DFT results

Formula & System & Theory & Remark & Transition-state energy relative to the gas-phase reactant [eV] \\
\hline
reaction Ru(EtCp)(dmpd)* → Ru(dmpd)* + (EtCp)* on Ru(10-11) & dmpd: 2,4-dimethylpentadienyl & RPBE//rev-vdW-DF2 & a lower path, on which other bonds change too, may exist; DFT didn't follow the whole path & 1.70 \\